Computed values

We ran r2SCAN+rVV10 on the etch step (*Ge)2(*GeCl)GeCl + Br2(g) → (*Ge)2GeBrCl + *GeBrCl (Br2 breaking the Ge-Ge dimer bond) on germanium (100) surface in the 2×1 reconstruction with one chlorine atom at each end of every dimer (simulation box with 1.28 nm² in-plane area) and found that its zero-point vibrational energy (ZPVE) correction to the barrier height from the adsorbed state is 0.00 eV, its ZPE correction to the transition-state energy relative to the separated reactants is 0.01 eV, its ΔZPE for reactant adsorption is 0.01 eV and its ΔE_ZPE for forming the product from the separated reactants is 0.02 eV.